Calculated properties

We ran MACE-MPA-0 (machine-learned potential) on nitrogen-site carbon (CN) (site 2 of 4) in GeSi2N4 [P21/m, #11] (substituted fraction x = 1/16) and found that its substitution energy E_sub is 2.8 eV.
When Tl substituting for Si (site 2 of 2) in NiSi3P4 [Fmm2] (under +0.75% of biaxial strain in the (110) plane, 1 in 12) is calculated with r²SCAN (remark: doubtful: it includes the strain energy of another functional's geometry), the substitution energy E_sub is 1.7 eV.
When aluminum-site tin (SnAl) in zinc aluminate spinel [Fd-3m, #227] (substituted fraction x = 1/8) is calculated with PET-MAD-S 1.6 (machine-learned potential), the substitution energy E_sub is 6.1 eV.
When iron-site manganese (MnFe) in lithium iron phosphide (LiFeP) [P4/nmm, #129] (substituted fraction x = 1/8) is calculated with PBE (remark: doubtful: it includes the strain energy of another functional's geometry), the substitution energy E_sub is 0.2 eV.
We ran PBE on Ge substituting for Al (9-fold site) in Ti6Ir7Al16 [Fm-3m] (1 in 16) and found that its substitution energy E_sub is 0.2 eV.
When S substituting for Cl in Na2HCl [C2/m] (under +0.5% of biaxial strain in the (10-10) plane ({211} on the underlying cubic axes), 1 in 9) is calculated with MACE-MPA-0 (machine-learned potential), the substitution energy E_sub is 1.4 eV.
When tin-site bismuth (BiSn) (8-fold site) in ordered Sn0.5Ge0.5Se0.25Te0.75 [Pm, #6] (substituted fraction x = 1/8) is calculated with PET-OMat-S (machine-learned potential) (remark: doubtful: it includes the strain energy of another functional's geometry), the substitution energy E_sub is 0.6 eV.
When gallium-site titanium (TiGa) (site 1 of 2) in gallium indium phosphide (Ga2InP3) [P3m1, #156] (substituted fraction x = 1/8) is calculated with LDA (remark: doubtful: it includes the strain energy of another functional's geometry), the substitution energy E_sub is 0.5 eV.
We ran r2SCAN+SOC on sodium-site cadmium (CdNa) in sodium lutetium sulfide [R-3m, #166] (substituted fraction x = 1/7) and found that its substitution energy E_sub is 3.0 eV.
When aluminum-site indium (InAl) in MgAl2 intermetallic [I41/amd, #141] (biaxial ε_∥ = +1.5% on (001), doping level 1/16) is calculated with PET-OMAD-S (machine-learned potential), the substitution energy E_sub is 0.2 eV.
When Bi substituting for S in SnGe2SSe2 [P3m1] (1 in 4) is calculated with AM05 (remark: doubtful: it includes the strain energy of another functional's geometry), the substitution energy E_sub is 1.6 eV.
We ran LDA on antimony on a lattice site (SbC) in diamond (carbon) (substituted fraction x = 1/54) (remark: doubtful: it includes the strain energy of another functional's geometry) and found that its substitution energy E_sub is 16.6 eV.
When palladium-site gold (AuPd) in MgCu2-type BaPd2 (substituted fraction x = 1/16) is calculated with LAK (remark: doubtful: it includes the strain energy of another functional's geometry), the substitution energy E_sub is 0.0 eV.
We ran r²SCAN on gallium-site tin (SnGa) in ordered In0.5Ga0.5N [R3m, #160] (substituted fraction x = 1/7) and found that its substitution energy E_sub is 1.6 eV.
When Sc substituting for Ti (site 1 of 3) in TiSiC2 [P3m1] (1 in 9) is calculated with TPSS (remark: doubtful: it includes the strain energy of another functional's geometry), the substitution energy E_sub is 1.0 eV.
When indium-site magnesium (MgIn) (next to 4 As) in ordered In0.5Ga0.5As0.75Sb0.25 [R3m, #160] (substituted fraction x = 1/8) is calculated with LDA (remark: doubtful: it includes the strain energy of another functional's geometry), the substitution energy E_sub is -0.1 eV.